Computed values

t-tellurium; HSE06@PBE; calculated band gap: 0.53 eV [lab value: band gap 0.33 eV (0 K)]